We ran r2SCAN with semicore states on a Ga atom (bonded to 4 O at 1.83 to 1.90 Å) (the highest in coupling of 4 such) in low-density amorphous structure of InGaZnO4 at 5.53 grams per cubic centimetre (quenched structure 2, no defects) (remark: such values missed their lab check; a learned potential made the glass) and found that its C_Q (e²qQ/h) of ⁷¹Ga is 25.3 MHz.